At the rev-vdW-DF2 level, CHOH on F/Ru(0001) at an F precoverage of 11.8 atoms/nm² (simulation cell of 1.02 nm² in the surface plane) (remark: this method missed its lab check on clean surfaces; an adsorbed state may be short-lived) shows a shift in adsorption energy vs. the clean surface (positive if weaker) of 0.20 eV.

At the RPBE//rev-vdW-DF2 level, a single I atom bound to the Ir(111) slab already carrying 1.9 C2H5C5H4 fragments per nm² (simulation cell of 1.61 nm² in the surface plane) (remark: the same calculation in rev-vdW-DF2 missed its lab check on clean surfaces; the clean surface's cell may differ in width) shows a shift in adsorption energy vs. the clean surface (positive if weaker) of 0.36 eV.